First-principles data

- Sc3InS6 (R3): DFT-r2SCAN hole eff. mass (directional harmonic avg.) 0.540 m_e